| Compound | Symmetry | Case | Functional | Remark | Result |
|---|---|---|---|---|---|
| porous organosilica glass (SiCOH) with Me/Si = 2/3 (simulation cell: Si27C18O45H54) | - | one HF molecule, at the minimum-energy site of one simulation cell, centre 2.54 Å from the closest atom of the guest-free glass, closest contact H···O = 1.69 Å | rev-vdW-DF2 on r2SCAN+rVV10 geometries | not checked against measurements; the glass is a bond-switching model | solution energy (relative to the free gas, negative if bound) -0.48 eV |
| tetragonal PbTiO3 | P4mm | interstitial W | r2SCAN meta-GGA | the guest may have taken a host atom's site; this charge state isn't settled | nearest-neighbour W–O distance, charge state +6 1.77 Å; nearest-neighbour W–O distance, charge state +5 1.77 Å; nearest-neighbour W–O distance, charge state +3 1.77 Å |
| chlorine-passivated germanium (001) surface with 2×1 periodicity | - | reaction GeH4(g) + Cl* → H* + GeH3Cl(g) (exchange with a surface group; the two bonds swap partners) at a surface Ge atom, 2.56 nm² supercell | RPBE//r2SCAN+rVV10 | not checked against measurements | E_ads before reaction (negative = bound) 0.20 eV; reaction energy with both reactants and products at infinite separation -0.11 eV; ΔE_rxn from the separated reactants to the adsorbed products, prior to desorption 0.62 eV; product desorption energy -0.74 eV |
| one S atom on free-standing monovacancy (V_C) graphene | - | - | rev-vdW-DF2 on r2SCAN+rVV10 geometries | barely checked against measurements | Eb (most stable site, vs. free atom, positive when bound) 7.16 eV |
| polar orthorhombic (Pca21) ZrO2 with Mg on 6.25% of the cation sites and compensating vacancies on 3.12% of the O sites | - | (111) film at 0% biaxial strain, one quasi-random Zr30Mg2O62 cell, single domain, axis 1 the long one and 3 along the polarization as counted from fluorite | r2SCAN+rVV10 | not checked against measurements | C44 62 GPa; C55 66 GPa; C66 90 GPa |
| aqueous cleavage of the In-O bond of In(OH)2(H2O)-OZn(OH)(H2O)2 (a cluster model of an oxide of In, Ga, Zn or Sn, such as IGZO or ITO) by H3PO4 | - | 3 extra explicit H2O, [etchant] = 1 M, incoming ligand coordinates to the metal first | r2SCAN-D4/SMD//B3LYP-D4 | this method missed its lab check; in ωB97M-V/SMD it lies below a neighboring minimum, so is no barrier from that side; includes the metal's uptake of water; the metal may hold too few waters; forms with a further bridge, which can be much lower, were left out | ΔG‡(TS2, H transfer) measured from the separated reactants at 25 °C -78.2 kJ/mol |
| dissociation AlH2(acac)* → AlH2* + acac* on the Al/Ni-terminated NiAl(110) surface | - | acac: acetylacetonate | rev-vdW-DF2 | - | length of the breaking Al-O bond in the transition state 2.64 Å; modulus of the imaginary harmonic frequency of the transition structure on a rigid slab 101 cm-1; net QTAIM charge on the adsorbate in the transition state -0.70 e; zero-point energy correction to the forward activation energy -0.06 eV |
| β-Ga2O3 | C2/m | N on O's site, charge +2, spin 1/2, on the O site with 3 Ga at a mean 1.91 Å, about C1 symmetry, nucleus: Ga with 4 O at 1.79 to 1.96 Å, 2.8 Å from the atom with the most spin | PBEsol on HSE06 geometries | the isotropic part lacks core polarization | A_iso(⁶⁹Ga) -13.2 MHz; Ga-69 dipolar hyperfine constant A_dip (A∥ = A_iso + 2A_dip) 1.21 MHz |
| the gas-phase dissociative electron attachment e⁻ + AlMe2(nBu) → AlMe(nBu)⁻ + CH3 | - | - | ωB97M-V//ωB97X-D3(BJ) | not checked against measurements | minimum energy thermochemically required for the reaction at 0 K 2.66 eV |
| hydroxylated monoclinic ZrO2(-111), with 4.5 bridging OH per nm² | - | reaction O-H* + Ru(EtCp)2 → O-Ru(EtCp)* + EtCpH (Ru(EtCp)2 = bis(ethylcyclopentadienyl)ruthenium), 1.33 nm² cell | r2SCAN+rVV10 | - | zero-point vibrational energy (ZPVE) correction to the transition-state energy vs separated reactants -0.03 eV |
| a-In–Ga–Zn–O with cation ratio In:Ga:Zn = 2:1:2 | - | In atom (neighbours O at 2.07, 2.15, 2.21, 2.23, 2.23 and 2.25 Å; nearest metal Zn at 3.02 Å; 4.19 Å from the defect) at interstitial H (charge 0; as H on metal; nearest metals Zn at 1.7 Å, Zn at 2.8 Å, Ga at 2.9 Å, In at 3.2 Å and In at 3.3 Å) | LAK on r2SCAN geometries | a learned potential made the glass; the structure isn't a minimum in HSE06; the isotropic part lacks core polarization; this form is never the stable one in HSE06 | a_iso(¹¹⁵In) -29.1 MHz; principal value of A(¹¹⁵In) with the smallest magnitude -27.0 MHz; ¹¹⁵In hyperfine coupling tensor principal component (intermediate in magnitude) -29.9 MHz; ¹¹⁵In hyperfine interaction along the principal axis of strongest coupling -30.3 MHz |
| P42/nmc HfO2 containing 12.5 cation% W and compensating cation vacancies on 6.25% of the cation sites | - | 0 GPa, Hf26W4O64 quasirandom supercell, single configuration | r2SCAN meta-GGA | the same calculation in r2SCAN+rVV10 missed its lab check; the tetragonal cell is distorted, and is tetragonal only on average | total energy difference with respect to the polar Pca2_1 polymorph 20.7 meV per formula unit |